Calculations on gaseous Ge(OMe)2 with ωB97M-V//PBE0-D3(BJ) yield a spin multiplicity 2S+1 of the electronic ground state of 1.